Computed values

When AlB2-type ZrB2 [P6/mmm] is calculated with r2SCAN+D3(BJ)-ATM, the density of states within about 0.4 eV of the Fermi level is 0.099 states/eV per atom, the Drude plasma energy (mean over directions) is 4.579 eV, the Drude plasma energy (in the basal plane) is 4.648 eV, the Drude plasma energy (along c) is 4.438 eV, the resistivity times mean free path, ρλ (mean over directions) is 22.63 10⁻¹⁶ Ω m² and the resistivity times mean free path, ρλ (in the basal plane) is 21.96 10⁻¹⁶ Ω m².
When tetragonal In$_4$AuCuSc$_6$ [I4/mmm] (+1.5% equibiaxial strain in (001)) is calculated with DFT-HSE06, the density of states within about 0.4 eV of the Fermi level is 0.461 states/eV per atom, the energy relative to the unstrained cell is 2.599 meV/atom and the mean in-plane stress, positive in tension is 1.351 GPa.
When monoclinic IrLa [C2/m] is calculated with DFT-HSE06, the density of states within about 0.4 eV of the Fermi level is 0.612 states/eV per atom.
When tetragonal Al$_4$Co$_6$TiZr [I4/mmm] is calculated with DFT-PBEsol, the density of states within about 0.4 eV of the Fermi level is 0.649 states/eV per atom, the spin polarisation near the Fermi level is 6.70 %, the shear modulus (Hill average) is 77.60 GPa, the Young's modulus (Hill average) is 204.0 GPa, the highest zone-centre vibration of the computed cell is 398.0 cm⁻¹ and the largest spin moment on one atom is 0.432 μB.